r²SCAN+D3(BJ)+SOC predicts that Ti2NbMoN2 in Imm2 has a ΔE$_f$ of -1.06 eV/atom.
DFT-LDA predicts that dimanganese nitride (Mn$_2$N) in P6$_3$/mmc (remark: doubtful: it includes the strain energy of another functional's geometry) has a ΔE$_f$ of -0.59 eV/atom.
HSE06 hybrid DFT predicts that ZnRh$_2$Ge in P4/mmm has a ΔE$_f$ of -0.67 eV/atom.
r2SCAN meta-GGA gives PbPd$_2$Mn in Fm$\bar{3}$m a ΔE$_f$ of -0.33 eV/atom.
HSE06+D3(BJ) gives SnGe$_3$S$_8$ in C2/m a ΔE$_f$ of -0.45 eV/atom.
MACE-MPA-0 (machine-learned potential) predicts that TiLaBN in P4/nmm has a ΔE$_f$ of -0.86 eV/atom.
r2SCAN meta-GGA gives Al$_3$Pt in P6$_3$/mmc a ΔE$_f$ of -0.52 eV/atom.
r2SCAN meta-GGA gives AgYScAl in F-43m a ΔE$_f$ of -0.38 eV/atom.